Simulation summary

With PBEsol, we obtain for monoclinic HgAlGaS4 [P2, no. 3] (2 + 2 superlattice) an E_f of -0.7 eV atom⁻¹. With PET-OMat-S (machine-learned potential), we obtain for trigonal ZnCdSeTe [P3m1, no. 156] (3 + 3 superlattice) an E_f of -0.5 eV atom⁻¹. Calculations on hexagonal WMoSe2S2 [P-6m2, no. 187] (2 + 2 superlattice) with PBE+D3(BJ) yield an E_f of -0.8 eV atom⁻¹. Calculations on monoclinic ZrTiN2 [C2/m, no. 12] with r²SCAN (remark: doubtful) yield an E_f of -1.9 eV atom⁻¹.